1. MgHfPtPd(110) surface (F-43m, no. 216), film thickness 11.4 Å: HSE06 (remark: doubtful: it includes the strain energy of another functional's geometry) specific surface energy 1.5 J/m^2
2. CoAl3(11-20) surface (P-3m1, no. 164), film thickness 8.4 Å: BLYP (remark: doubtful: it includes the strain energy of another functional's geometry) specific surface energy 0.9 J/m^2
3. UFe2Si2(100) surface (I4/mmm, no. 139), film thickness 7.8 Å: SOGGA (remark: doubtful) specific surface energy 2.7 J/m^2
4. BaNiGe(100) surface (Pnma, no. 62), film thickness 5.9 Å: PBEsol specific surface energy 0.6 J/m^2
5. CsSrSbBr6 (P312), (11-20) surface, 3.8 Å film: PBEsol specific surface energy 0.2 J/m^2
6. IrInO4(001) surface (P2/c, no. 13), film thickness 5.3 Å: r2SCAN specific surface energy 1.3 J/m^2
7. CoV (P63/mmc), (10-10) surface, 8.1 Å film: PBEsol specific surface energy 3.2 J/m^2
8. Mn4CuAl5(110) surface (P4/mmm, no. 123), film thickness 3.9 Å: r2SCAN (remark: doubtful) specific surface energy 1.6 J/m^2